Calculated properties

4H-SiC, Ni incorporated on the C sublattice, 4H polytype, quasi-cubic (k) C site, neutral, averaged over directions
functional: HSE06 (partly with r2SCAN force constants) + T-matrix and Boltzmann transport
remark: the same calculation in r2SCAN missed its lab check; from a small supercell, whose images affect the defect strongly
κ_lat(300 K) at a defect concentration of 1×10¹⁷ cm⁻³: 464 W m-1 K-1
κ_ph (T = 300 K, n_def = 1 × 10¹⁸ cm⁻³): 415 W m-1 K-1
lattice heat conductivity for 1 × 10¹⁹ defects per cubic centimeter at 300 K: 281 W m-1 K-1
κ_latt(300 K) at a defect concentration of 1×10²⁰ cm⁻³: 120 W m-1 K-1